{"formula": "H-doped Σ7 (321)[-111] symmetric tilt grain boundary of fcc Ir", "case": "segregant areal density 1.21 nm^-2", "xc": "DFT (PBEsol)", "remark": "the same calculation in r2SCAN missed its lab check", "segregation energy at the most favorable segregation site, referenced to the lowest-energy bulk Ir site (negative means segregation is favorable) [eV]": -0.71}
{"formula": "gaseous HfCl3(OSiH3)", "case": "name: trichloro(siloxo)hafnium", "xc": "binary-encounter-Bethe (BEB) theory on G0W0 levels//ωB97X-D3(BJ)", "remark": "not checked against measurements", "total electron ionization (EI) cross-section maximum [Å²]": 19.5, "electron energy at the peak of the ionisation cross section [eV]": 71}